First-principles data

Compound, Symmetry, System, Theory, Energy quantum of the softest of the three localised fluorine vibrations with the host held fixed [meV], "F vibrational energy ħω (middle of three modes, frozen host lattice) [meV]", Highest vibrational mode energy ħω of F (host atoms fixed) [meV]
Nb₂N (niobium subnitride), P3̄1m, "F interstitial, most stable site, F next to 4 Nb and 3 N", DFT-r2SCAN, 47, 53, 78